Relaxed structures from a DFT study of Mn substituting for Si at the coincidence interface of tetragonal MoSi2(110) with O-terminated α-quartz SiO2(0001)

They can include metastable forms and reference structures, such as a clean host or a free molecule. Learned potentials proposed many of the starting structures, and made any amorphous part.

A slab (MnMo47O84Si128, net moment 4.3 μB), relaxed in r2SCAN with the first 48 atoms held:
260
Lattice="13.5521 0 0 6.7438 11.755 0 0 0 35.76" pbc="T T F"
Si 11.735 5.017 15.068
Si 16.52 6.663 15.313
Si 7.005 3.799 15.428
Si 12.997 10.16 15.391
Si 10.858 0.272 15.528
Si 2.146 1.629 15.549
O 11.549 3.495 15.582
Si 7.978 8.313 15.636
O 16.354 5.294 16.173
O 13.618 8.91 16.209
O 2.365 0.235 16.319
O 11.591 6.006 16.345
O 16.378 7.924 16.29
O 7.434 2.557 16.372
O 6.739 5.064 16.422
O 17.234 10.795 16.534
O 12.468 11.173 16.567
O 11.331 1.356 16.683
O 1.94 2.75 16.739
O 8.478 7.139 16.692
O 7.2 9.367 16.652
Si 11.523 3.014 17.177
Si 16.282 5.297 17.862
Si 13.972 9.064 17.891
Si 16.12 10.508 17.946
Si 11.7 5.409 17.984
Si 7.162 2.565 18.054
Si 7.144 5.148 18.103
Si 9.457 6.569 18.131
Si 7.121 10.484 18.069
Si 11.685 10.558 18.084
Mo 9.457 11.721 18.245
Si 2.705 2.8 18.276
Mo 13.926 4.008 18.313
Mo 7.139 7.89 18.349
Mo 16.287 7.909 18.286
Mo 18.447 11.67 18.331
Mo 7.171 0.005 18.384
Mo 4.936 3.928 18.43
Mo 9.439 3.941 18.351
Si 13.987 6.564 18.393
Mo 11.673 7.933 18.424
Si 9.317 1.348 18.528
Si 4.974 1.372 18.454
Si 4.962 6.47 18.463
Si 9.544 9.224 18.472
Si 18.451 9.164 18.571
Si 13.327 1.708 18.715
O 4.01 2.949 6.503
O 4.978 1.694 6.684
O 13.771 0.634 6.861
O 8.922 5.317 6.883
O 5.433 7.742 6.851
O 11.011 8.504 6.968
O 15.114 11.378 7.11
O 15.076 5.347 7.191
O 7.62 11.176 7.705
Si 4.429 2.485 7.994
O 8.367 6.21 8.108
O 17.594 9.547 8.065
O 11.447 7.616 8.242
O 15.632 4.367 8.341
Si 5.093 8.268 8.332
Si 9.085 4.782 8.4
O 16.235 9.179 8.431
Si 13.543 0.552 8.46
Si 10.577 8.979 8.453
Si 15.376 10.639 8.485
Si 14.601 5.573 8.724
O 5.465 3.347 8.867
O 3.416 1.704 8.964
O 8.159 3.591 8.96
O 9.073 8.899 8.96
O 12.118 0.217 9.08
O 10.513 4.707 9.112
O 6.395 8.841 9.108
O 13.119 5.212 9.178
O 11.345 10.2 9.182
O 4.346 7.212 9.311
O 14.042 10.129 9.266
O 14.307 1.581 9.435
O 16.225 11.614 9.483
O 15.196 6.772 9.616
Si 6.766 3.548 9.793
Si 7.782 8.754 9.907
Si 11.768 5.091 10.046
Si 2.24 1.771 10.059
Si 12.686 10.222 10.107
Si 10.923 0.047 10.152
Si 16.657 7.015 10.31
O 6.629 4.955 10.575
O 7.83 7.358 10.723
O 6.85 2.321 10.836
O 2.3 3.206 10.783
O 11.477 6.479 10.831
O 10.851 1.414 11.006
O 7.867 9.993 10.955
O 12.664 11.579 10.994
O 2.451 0.573 11.134
O 11.971 3.874 11.1
O 3.409 5.646 11.133
O 12.578 8.934 11.082
O 17.998 10.536 11.124
O 16.549 8.271 11.335
Si 7.286 6.074 11.528
Si 6.496 1.091 11.806
Si 2.717 4.365 11.816
Si 12.038 7.621 11.832
Si 11.323 2.639 11.919
Si 8.498 11.105 11.93
Si 17.295 9.471 12.122
O 8.593 5.434 12.248
O 14.874 4.831 12.492
O 7.877 0.688 12.566
O 6.131 6.506 12.572
O 13.289 7.018 12.65
O 10.001 3.189 12.686
O 10.8 8.074 12.793
O 7.249 11.665 12.801
O 5.357 1.57 12.866
O 12.451 2.078 12.945
O 3.791 3.764 12.854
O 9.649 10.474 12.887
O 16.194 10.284 13
O 18.44 8.822 13.082
Si 9.336 4.51 13.335
Si 14.184 5.941 13.437
Si 15.327 11.482 13.645
Si 13.247 0.928 13.744
Si 4.565 2.674 13.743
Si 5.537 7.475 13.714
Si 10.364 9.308 13.743
O 10.548 5.353 14.018
O 15.357 6.733 14.197
O 8.23 4.088 14.431
O 13.206 5.149 14.446
O 11.713 9.812 14.478
O 14.146 10.862 14.54
O 12.171 0.05 14.614
O 9.581 0.608 14.608
O 4.424 6.692 14.581
O 6.829 7.839 14.637
O 14.325 1.655 14.71
O 3.458 1.942 14.671
O 5.636 3.47 14.654
O 9.279 8.841 14.87
Mo 1.566 1.972 20.507
Si 8.339 3.293 20.509
Si 12.815 3.395 20.532
Si 6.067 4.57 20.542
Si 10.573 4.592 20.455
Si 15.078 4.618 20.505
Si 10.586 7.223 20.548
Si 15.121 7.237 20.527
Si 8.281 8.501 20.546
Si 12.829 8.549 20.525
Si 8.317 11.127 20.499
Si 12.837 11.11 20.515
Si 17.316 11.124 20.499
Si 8.298 0.64 20.617
Si 3.797 0.654 20.553
Mo 6.054 1.978 20.624
Mo 10.601 1.961 20.599
Si 3.815 3.318 20.575
Mo 3.802 5.922 20.623
Mo 8.32 5.918 20.556
Mo 12.839 5.935 20.572
Si 6.077 7.206 20.586
Si 17.303 8.513 20.629
Mo 6.064 9.819 20.625
Mo 10.554 9.836 20.637
Mo 15.094 9.819 20.627
Si 12.836 0.567 20.682
Mo 2.673 0.043 22.832
Si 4.949 1.335 22.802
Si 9.482 1.34 22.793
Si 13.991 1.349 22.827
Si 2.666 2.641 22.803
Si 7.191 2.636 22.825
Si 11.709 2.64 22.842
Mo 4.931 3.944 22.841
Mo 9.461 3.94 22.81
Mo 13.969 3.939 22.805
Si 7.203 5.256 22.802
Si 11.711 5.261 22.786
Si 16.226 5.256 22.841
Si 4.918 6.548 22.821
Si 9.43 6.549 22.785
Si 13.949 6.566 22.787
Mo 11.702 7.867 22.836
Si 9.445 9.172 22.813
Si 13.964 9.186 22.819
Si 18.486 9.174 22.839
Si 7.177 10.46 22.842
Si 11.705 10.478 22.848
Si 16.2 10.474 22.827
Mo 7.204 0.037 22.86
Mo 11.726 0.025 22.859
Mo 7.179 7.865 22.853
Mo 16.224 7.862 22.863
Si 3.789 0.653 25.049
Si 8.343 3.314 25.039
Si 10.57 4.612 25.049
Si 8.328 0.705 25.118
Si 12.831 0.677 25.095
Mo 1.557 1.986 25.074
Mo 6.048 1.995 25.085
Mo 10.608 2.002 25.128
Si 3.81 3.293 25.138
Si 6.044 4.581 25.094
Si 15.091 4.597 25.096
Mo 3.798 5.889 25.092
Mo 8.321 5.899 25.064
Mo 12.843 5.903 25.055
Si 6.055 7.194 25.134
Si 10.597 7.225 25.074
Si 15.101 7.268 25.061
Si 8.319 8.482 25.095
Si 12.826 8.529 25.145
Si 17.35 8.52 25.11
Mo 6.035 9.806 25.116
Mo 10.557 9.823 25.073
Mo 15.086 9.86 25.07
Si 8.297 11.114 25.093
Si 17.323 11.122 25.144
Si 12.832 3.3 25.154
Si 12.842 11.132 25.164
Si 13.951 1.482 27.245
Si 7.246 2.717 27.218
Mo 9.479 3.971 27.233
Si 14.053 6.543 27.194
Mo 11.746 0.046 27.342
Mo 7.182 0.21 27.347
Si 4.851 1.226 27.259
Mo 13.971 4.007 27.324
Si 7.143 5.196 27.319
Si 11.68 5.254 27.285
Si 9.512 6.591 27.32
Mo 7.198 7.758 27.286
Mo 11.759 7.819 27.325
Mo 16.212 7.936 27.271
Si 9.519 9.111 27.348
Si 7.253 10.216 27.346
Mo 9.346 11.702 27.271
Si 2.672 2.458 27.372
Mo 4.928 3.867 27.375
Si 16.27 5.419 27.361
Si 4.913 6.564 27.438
Si 11.613 10.441 27.397
Si 9.482 1.355 27.497
Mo 18.432 9.204 27.511
Mn 13.904 9.386 27.498
Si 16.148 10.54 27.465
Mo 11.665 2.645 27.603
Si 0.304 0.029 29.075
Si 6.04 2.042 29.097
Si 2.653 3.942 29.115
Si 12.996 5.705 29.248
Si 8.376 5.82 29.196
Si 14.09 7.77 29.196

A slab (MnMo47O84Si128, net moment 4.8 μB), relaxed in r2SCAN with the first 48 atoms held:
260
Lattice="13.5521 0 0 6.7438 11.755 0 0 0 35.76" pbc="T T F"
Si 11.735 5.017 15.068
Si 16.52 6.663 15.313
Si 7.005 3.799 15.428
Si 12.997 10.16 15.391
Si 10.858 0.272 15.528
Si 2.146 1.629 15.549
O 11.549 3.495 15.582
Si 7.978 8.313 15.636
O 16.354 5.294 16.173
O 13.618 8.91 16.209
O 2.365 0.235 16.319
O 11.591 6.006 16.345
O 16.378 7.924 16.29
O 7.434 2.557 16.372
O 6.739 5.064 16.422
O 17.234 10.795 16.534
O 12.468 11.173 16.567
O 11.331 1.356 16.683
O 1.94 2.75 16.739
O 8.478 7.139 16.692
O 7.2 9.367 16.652
Si 11.523 3.014 17.177
Si 16.282 5.297 17.862
Si 13.972 9.064 17.891
Si 16.12 10.508 17.946
Si 11.7 5.409 17.984
Si 7.162 2.565 18.054
Si 7.144 5.148 18.103
Si 9.457 6.569 18.131
Si 7.121 10.484 18.069
Si 11.685 10.558 18.084
Mo 9.457 11.721 18.245
Si 2.705 2.8 18.276
Mo 13.926 4.008 18.313
Mo 7.139 7.89 18.349
Mo 16.287 7.909 18.286
Mo 18.447 11.67 18.331
Mo 7.171 0.005 18.384
Mo 4.936 3.928 18.43
Mo 9.439 3.941 18.351
Si 13.987 6.564 18.393
Mo 11.673 7.933 18.424
Si 9.317 1.348 18.528
Si 4.974 1.372 18.454
Si 4.962 6.47 18.463
Si 9.544 9.224 18.472
Si 18.451 9.164 18.571
Si 13.327 1.708 18.715
O 4.013 2.945 6.504
O 4.98 1.689 6.687
O 5.431 7.739 6.85
O 13.775 0.627 6.862
O 8.921 5.313 6.885
O 11.01 8.504 6.966
O 15.113 11.375 7.111
O 15.074 5.35 7.189
O 7.624 11.171 7.708
Si 4.43 2.48 7.995
O 8.367 6.206 8.111
O 17.594 9.545 8.065
O 11.449 7.614 8.238
O 15.632 4.367 8.337
Si 5.093 8.265 8.332
Si 9.086 4.778 8.402
O 16.235 9.177 8.43
Si 13.544 0.549 8.46
Si 10.578 8.976 8.452
Si 15.376 10.636 8.486
Si 14.601 5.572 8.724
O 5.465 3.343 8.869
O 3.416 1.701 8.966
O 8.159 3.587 8.963
O 9.075 8.894 8.961
O 12.119 0.213 9.08
O 10.514 4.704 9.112
O 6.395 8.838 9.107
O 13.12 5.209 9.18
O 11.345 10.197 9.181
O 4.346 7.21 9.312
O 14.042 10.125 9.267
O 14.307 1.579 9.435
O 16.226 11.611 9.482
O 15.196 6.77 9.617
Si 6.766 3.546 9.795
Si 7.782 8.753 9.907
Si 11.768 5.09 10.046
Si 2.239 1.771 10.059
Si 12.686 10.22 10.106
Si 10.923 0.047 10.151
Si 16.657 7.014 10.31
O 6.629 4.956 10.572
O 7.83 7.36 10.729
O 6.85 2.323 10.841
O 2.299 3.208 10.779
O 11.476 6.48 10.828
O 10.851 1.417 11.001
O 7.867 9.997 10.95
O 12.665 11.58 10.991
O 2.45 0.576 11.138
O 11.971 3.875 11.104
O 3.409 5.646 11.135
O 12.576 8.935 11.085
O 17.998 10.537 11.127
O 16.549 8.272 11.333
Si 7.287 6.073 11.529
Si 6.497 1.089 11.807
Si 2.719 4.364 11.816
Si 12.039 7.619 11.831
Si 11.323 2.638 11.919
Si 8.499 11.104 11.93
Si 17.296 9.47 12.122
O 8.595 5.43 12.245
O 14.877 4.826 12.497
O 7.88 0.683 12.564
O 6.133 6.501 12.575
O 13.291 7.014 12.645
O 10.002 3.186 12.688
O 3.795 3.758 12.848
O 10.803 8.069 12.797
O 7.252 11.659 12.806
O 5.36 1.563 12.871
O 12.452 2.073 12.942
O 9.651 10.469 12.882
O 16.196 10.281 13.004
O 18.442 8.819 13.08
Si 9.337 4.508 13.334
Si 14.186 5.938 13.437
Si 15.328 11.48 13.645
Si 13.248 0.925 13.745
Si 4.567 2.671 13.743
Si 5.538 7.472 13.714
Si 10.365 9.305 13.743
O 10.548 5.352 14.018
O 15.357 6.734 14.196
O 8.23 4.089 14.431
O 13.205 5.15 14.446
O 11.714 9.812 14.478
O 14.146 10.862 14.54
O 12.171 0.048 14.615
O 9.581 0.608 14.608
O 4.424 6.691 14.581
O 6.829 7.839 14.638
O 14.324 1.654 14.71
O 3.458 1.942 14.671
O 5.636 3.469 14.653
O 9.279 8.84 14.869
Mo 1.568 1.97 20.507
Si 8.336 3.292 20.51
Si 12.813 3.396 20.53
Si 6.068 4.568 20.541
Si 10.568 4.591 20.461
Si 15.077 4.617 20.502
Si 10.582 7.222 20.545
Si 15.121 7.235 20.523
Si 8.281 8.502 20.549
Si 12.825 8.547 20.522
Si 8.321 11.128 20.511
Si 12.833 11.111 20.515
Si 17.316 11.125 20.493
Si 8.295 0.643 20.615
Si 3.798 0.653 20.561
Mo 6.053 1.975 20.629
Mo 10.6 1.962 20.599
Si 3.816 3.316 20.576
Mo 3.803 5.92 20.622
Mo 8.318 5.918 20.557
Mo 12.837 5.933 20.571
Si 6.078 7.206 20.587
Si 17.305 8.511 20.625
Mo 6.066 9.819 20.629
Mo 10.552 9.837 20.642
Mo 15.092 9.82 20.617
Si 12.837 0.565 20.673
Mo 11.73 0.029 22.849
Si 4.948 1.33 22.823
Si 9.476 1.345 22.791
Si 13.993 1.35 22.811
Si 2.666 2.638 22.805
Si 7.191 2.634 22.846
Si 11.704 2.643 22.839
Mo 4.93 3.946 22.838
Mo 9.453 3.939 22.814
Mo 13.965 3.939 22.805
Si 7.199 5.253 22.805
Si 11.705 5.261 22.791
Si 16.221 5.256 22.832
Si 4.918 6.547 22.823
Si 9.421 6.547 22.787
Si 13.946 6.562 22.774
Mo 11.695 7.866 22.833
Mo 16.22 7.863 22.849
Si 9.446 9.179 22.824
Si 13.964 9.182 22.792
Si 18.491 9.172 22.836
Si 16.203 10.467 22.797
Mo 2.678 0.046 22.857
Mo 7.209 0.026 22.862
Mo 7.181 7.867 22.858
Si 7.186 10.463 22.858
Si 11.699 10.483 22.856
Si 10.525 4.594 25.045
Si 15.107 7.242 25.038
Si 8.334 0.68 25.113
Si 12.848 0.69 25.092
Mo 1.539 1.998 25.066
Mo 6.072 1.986 25.067
Mo 10.605 2.002 25.124
Si 3.835 3.294 25.102
Si 8.298 3.287 25.101
Si 12.823 3.307 25.145
Si 6.031 4.586 25.101
Si 15.079 4.609 25.096
Mo 3.783 5.901 25.073
Mo 8.3 5.896 25.078
Mo 12.836 5.911 25.065
Si 6.047 7.197 25.13
Si 10.576 7.218 25.075
Si 8.316 8.49 25.108
Si 12.811 8.519 25.064
Si 17.373 8.525 25.11
Mo 6.038 9.821 25.123
Mo 10.566 9.82 25.099
Mo 15.097 9.824 25.068
Si 8.319 11.131 25.129
Si 17.367 11.14 25.056
Si 3.811 0.668 25.166
Si 12.828 11.156 25.175
Si 2.674 2.57 27.195
Si 11.599 5.236 27.198
Si 16.296 10.619 27.22
Mo 11.778 0.07 27.319
Si 13.948 1.519 27.279
Mo 4.836 3.931 27.34
Mo 9.423 3.953 27.264
Mo 13.919 4.058 27.343
Si 7.088 5.171 27.338
Si 9.461 6.588 27.332
Si 14.009 6.638 27.25
Mo 7.165 7.785 27.289
Mo 11.733 7.804 27.28
Mo 16.247 7.984 27.264
Si 13.925 9.176 27.27
Si 7.252 10.259 27.344
Mo 14.073 11.692 27.331
Mo 2.59 0.01 27.376
Si 7.1 2.587 27.364
Si 16.267 5.456 27.378
Si 4.914 6.548 27.435
Si 9.519 9.136 27.381
Si 11.643 10.425 27.438
Mn 5.057 1.197 27.532
Si 9.46 1.383 27.477
Mo 11.657 2.654 27.615
Mo 18.458 9.184 27.628
Si 0.289 0.047 29.116
Si 2.339 3.941 29.131
Si 12.742 5.923 29.128
Si 15.365 9.633 29.149
Si 8.279 5.91 29.204
Si 3.687 2.031 29.263

A slab (MnMo47O84Si128, net moment 5.2 μB), relaxed in r2SCAN with the first 48 atoms held:
260
Lattice="13.5521 0 0 6.7438 11.755 0 0 0 35.76" pbc="T T F"
Si 11.735 5.017 15.068
Si 16.52 6.663 15.313
Si 7.005 3.799 15.428
Si 12.997 10.16 15.391
Si 10.858 0.272 15.528
Si 2.146 1.629 15.549
O 11.549 3.495 15.582
Si 7.978 8.313 15.636
O 16.354 5.294 16.173
O 13.618 8.91 16.209
O 2.365 0.235 16.319
O 11.591 6.006 16.345
O 16.378 7.924 16.29
O 7.434 2.557 16.372
O 6.739 5.064 16.422
O 17.234 10.795 16.534
O 12.468 11.173 16.567
O 11.331 1.356 16.683
O 1.94 2.75 16.739
O 8.478 7.139 16.692
O 7.2 9.367 16.652
Si 11.523 3.014 17.177
Si 16.282 5.297 17.862
Si 13.972 9.064 17.891
Si 16.12 10.508 17.946
Si 11.7 5.409 17.984
Si 7.162 2.565 18.054
Si 7.144 5.148 18.103
Si 9.457 6.569 18.131
Si 7.121 10.484 18.069
Si 11.685 10.558 18.084
Mo 9.457 11.721 18.245
Si 2.705 2.8 18.276
Mo 13.926 4.008 18.313
Mo 7.139 7.89 18.349
Mo 16.287 7.909 18.286
Mo 18.447 11.67 18.331
Mo 7.171 0.005 18.384
Mo 4.936 3.928 18.43
Mo 9.439 3.941 18.351
Si 13.987 6.564 18.393
Mo 11.673 7.933 18.424
Si 9.317 1.348 18.528
Si 4.974 1.372 18.454
Si 4.962 6.47 18.463
Si 9.544 9.224 18.472
Si 18.451 9.164 18.571
Si 13.327 1.708 18.715
O 4.016 2.941 6.503
O 4.982 1.686 6.689
O 5.43 7.739 6.849
O 13.778 0.624 6.863
O 8.92 5.311 6.886
O 11.011 8.505 6.966
O 15.115 11.377 7.111
O 15.074 5.351 7.188
O 7.627 11.169 7.711
Si 4.432 2.479 7.996
O 8.366 6.205 8.111
O 17.595 9.545 8.066
O 11.45 7.615 8.237
O 15.633 4.368 8.335
Si 5.094 8.264 8.332
Si 9.086 4.777 8.403
O 16.236 9.177 8.429
Si 13.546 0.547 8.461
Si 10.579 8.976 8.452
Si 15.376 10.637 8.485
Si 14.601 5.573 8.723
O 5.467 3.343 8.869
O 3.417 1.701 8.966
O 8.161 3.586 8.966
O 9.076 8.892 8.961
O 12.12 0.212 9.079
O 10.515 4.705 9.111
O 6.396 8.836 9.107
O 13.121 5.209 9.18
O 11.345 10.197 9.183
O 4.346 7.209 9.311
O 14.043 10.126 9.266
O 14.307 1.579 9.435
O 16.227 11.61 9.483
O 15.196 6.77 9.617
Si 6.767 3.547 9.796
Si 7.782 8.753 9.907
Si 11.769 5.091 10.046
Si 2.239 1.772 10.06
Si 12.687 10.22 10.106
Si 10.924 0.047 10.152
Si 16.657 7.014 10.31
O 6.63 4.958 10.571
O 7.83 7.361 10.731
O 6.849 2.325 10.844
O 2.298 3.209 10.778
O 11.477 6.481 10.828
O 7.868 9.998 10.948
O 10.853 1.417 11
O 12.665 11.58 10.99
O 2.45 0.577 11.139
O 11.971 3.877 11.104
O 3.409 5.647 11.136
O 12.579 8.935 11.085
O 17.999 10.538 11.128
O 16.55 8.273 11.332
Si 7.287 6.073 11.529
Si 6.498 1.088 11.808
Si 2.72 4.363 11.816
Si 12.04 7.62 11.831
Si 11.324 2.638 11.919
Si 8.499 11.105 11.93
Si 17.297 9.47 12.122
O 8.595 5.429 12.246
O 14.879 4.824 12.5
O 7.881 0.683 12.563
O 6.133 6.5 12.575
O 13.292 7.013 12.644
O 10.002 3.185 12.688
O 3.798 3.756 12.845
O 10.804 8.07 12.796
O 7.251 11.66 12.804
O 5.361 1.561 12.873
O 12.452 2.074 12.942
O 9.65 10.469 12.883
O 16.196 10.28 13.004
O 18.443 8.818 13.08
Si 9.337 4.507 13.334
Si 14.186 5.938 13.437
Si 15.329 11.479 13.645
Si 13.248 0.925 13.744
Si 4.568 2.67 13.743
Si 5.538 7.472 13.714
Si 10.365 9.305 13.743
O 10.549 5.352 14.017
O 15.357 6.734 14.197
O 8.23 4.088 14.431
O 13.206 5.15 14.447
O 11.713 9.812 14.478
O 14.146 10.862 14.539
O 12.171 0.049 14.615
O 9.581 0.607 14.608
O 4.424 6.691 14.581
O 6.829 7.838 14.638
O 14.325 1.654 14.709
O 3.458 1.943 14.671
O 5.636 3.469 14.653
O 9.279 8.84 14.869
Mo 1.566 1.973 20.508
Si 8.338 3.292 20.51
Si 12.814 3.394 20.537
Si 6.066 4.569 20.543
Si 10.572 4.592 20.458
Si 15.076 4.617 20.508
Si 10.585 7.222 20.547
Si 15.119 7.236 20.52
Si 8.281 8.501 20.546
Si 12.827 8.548 20.523
Si 8.318 11.129 20.499
Si 12.837 11.111 20.515
Si 17.316 11.127 20.499
Si 8.299 0.643 20.618
Si 3.797 0.655 20.553
Mo 6.054 1.978 20.624
Mo 10.6 1.963 20.605
Si 3.814 3.318 20.577
Mo 3.801 5.922 20.623
Mo 8.319 5.917 20.556
Mo 12.838 5.933 20.57
Si 6.077 7.205 20.586
Si 17.303 8.513 20.624
Mo 6.066 9.822 20.622
Mo 10.553 9.838 20.636
Mo 15.094 9.82 20.625
Si 12.835 0.571 20.686
Mo 2.675 0.048 22.832
Si 4.951 1.337 22.805
Si 9.482 1.341 22.806
Si 13.991 1.354 22.833
Si 2.664 2.643 22.809
Si 7.191 2.634 22.83
Mo 4.932 3.943 22.844
Mo 9.457 3.939 22.814
Mo 13.968 3.94 22.812
Si 7.201 5.255 22.805
Si 11.714 5.263 22.793
Si 16.222 5.252 22.842
Si 4.919 6.547 22.82
Si 9.426 6.549 22.785
Si 13.947 6.563 22.773
Mo 11.7 7.865 22.83
Mo 16.219 7.862 22.85
Si 9.444 9.173 22.813
Si 13.963 9.186 22.808
Si 18.489 9.177 22.826
Si 7.182 10.466 22.84
Si 11.702 10.478 22.84
Si 16.205 10.477 22.82
Mo 7.206 0.037 22.858
Mo 11.724 0.029 22.865
Si 11.708 2.64 22.855
Mo 7.179 7.864 22.852
Si 10.551 4.6 25.03
Si 15.104 7.244 25.041
Si 3.794 0.656 25.053
Si 8.331 0.685 25.131
Si 12.836 0.687 25.108
Mo 1.555 1.999 25.086
Mo 6.057 1.982 25.1
Mo 10.61 1.998 25.144
Si 3.814 3.296 25.143
Si 8.332 3.3 25.054
Si 6.043 4.576 25.106
Si 15.083 4.605 25.12
Mo 3.792 5.884 25.084
Mo 8.312 5.896 25.072
Mo 12.847 5.921 25.068
Si 6.051 7.2 25.135
Si 10.586 7.221 25.075
Si 8.32 8.484 25.101
Si 12.823 8.529 25.103
Si 17.339 8.519 25.053
Mo 6.053 9.823 25.082
Mo 10.566 9.812 25.067
Mo 15.072 9.857 25.07
Si 8.307 11.127 25.083
Si 12.831 11.142 25.135
Si 12.83 3.31 25.19
Si 17.341 11.117 25.175
Mo 9.473 3.956 27.238
Si 11.633 5.236 27.185
Mo 16.245 7.949 27.196
Mo 7.18 0.092 27.335
Si 4.873 1.187 27.298
Si 13.927 1.539 27.267
Si 7.244 2.688 27.257
Si 7.133 5.213 27.332
Si 9.481 6.583 27.34
Si 14.018 6.692 27.278
Mo 7.178 7.792 27.3
Mo 11.733 7.807 27.293
Si 7.261 10.268 27.282
Mo 9.365 11.715 27.262
Mo 11.768 0.07 27.379
Si 2.694 2.466 27.356
Mo 4.932 3.863 27.386
Mo 13.946 4.074 27.369
Si 16.255 5.456 27.385
Si 4.914 6.546 27.398
Si 9.512 9.126 27.368
Si 13.993 9.248 27.359
Si 11.632 10.405 27.359
Si 9.494 1.353 27.492
Mo 18.425 9.216 27.471
Si 16.141 10.529 27.476
Mo 11.675 2.67 27.712
Si 0.692 0.089 29.071
Si 6.07 1.972 29.13
Si 2.642 3.937 29.105
Si 12.755 5.906 29.124
Si 8.363 5.808 29.228
Mn 6.19 9.739 29.553
